Calculated properties

Calculations on cesium strontium chloride (CsSrCl3) (Pnma, orthorhombic) with PBE yield a D_calc of 2.97 g/cm³, an energy relative to the most stable decomposition products of -18 meV atom⁻¹ and an atomisation energy per atom of 3.68 eV per atom.